DFT results

## Cu(111) whose terrace holds 1.1 F atoms per nm², etch step *CuF + *F → CuF2(g) (the Cu is an adatom, and takes F from the terrace), 0.88 nm² cell
r²SCAN+rVV10 results
Bader charge of the reacting F atom at the transition state: -0.73 e